Simulation summary

According to DFT (r2SCAN), La2GdSbO7 (space group Imma) has a m*h,a of 0.82 mₑ, an effective mass of holes in the b direction of 2.8 mₑ and a hole mass parallel to the c-axis of 6.3 mₑ.

At the r²SCAN+rVV10 level, orthorhombic CuInNpSe3 (space group Cmcm) shows an effective mass of holes in the b direction of 0.53 mₑ, a m*h,a of 0.80 mₑ and a hole mass parallel to the c-axis of 1.2 mₑ.

According to r²SCAN+rVV10, trigonal NaTlReBr6 (space group P-31c) has a hole effective mass in the ab plane of 3.2 mₑ and a hole mass parallel to the c-axis of 2.0 mₑ.

According to DFT (r2SCAN), monoclinic Tl2CdF8 (space group C2/m) has a m*h,a of 1.7 mₑ, an effective mass of holes in the b direction of 4.5 mₑ and a hole effective mass perpendicular to the ab plane of 37 mₑ.

According to DFT (r2SCAN), U2Sn2S7 (space group Imm2) has a hole mass parallel to the c-axis of 0.81 mₑ, an effective mass of holes in the b direction of 1.4 mₑ and a m*h,a of 3.0 mₑ.

According to DFT (r2SCAN), orthorhombic TlVO2(TeO3) (space group Pna21) has an effective mass of holes in the b direction of 3.9 mₑ, a m*h,a of 4.0 mₑ and a hole mass parallel to the c-axis of 4.7 mₑ.

At the r²SCAN+rVV10 level, rhombohedral YIn3Se4 (space group R-3m) shows a hole effective mass in the ab plane of 0.78 mₑ and a hole mass parallel to the c-axis of 0.089 mₑ.

At the DFT (r2SCAN) level, triclinic RbZnBP2O8 (space group P-1) shows a hole effective mass at 13° from [01−1] of 17 mₑ, a hole effective mass at 3° from [111] of 19 mₑ and a hole effective mass at 13° from [1−1−1] of 25 mₑ.

At the r²SCAN+rVV10 level, tetragonal K2BaGeSe4 (space group I-42m) shows a hole effective mass in the ab plane of 1.0 mₑ and a hole mass parallel to the c-axis of 2.4 mₑ.

According to DFT (r2SCAN), orthorhombic KYMo2O8 (space group Pbcn) has a hole mass parallel to the c-axis of 2.4 mₑ and a m*h,a of 2.8 mₑ.

According to r²SCAN+rVV10, Sb5O7I (space group P-62c) has a hole effective mass in the ab plane of 8.9 mₑ and a hole mass parallel to the c-axis of 0.49 mₑ.

According to DFT (r2SCAN), triclinic InCr5S8 (space group P1) has an effective hole mass at 10 degrees from the direction perpendicular to the a–c plane of 3.5 mₑ, a hole eff. mass (29° from a) of 6.7 mₑ and a hole effective mass at 16° from [10−1] of 14 mₑ.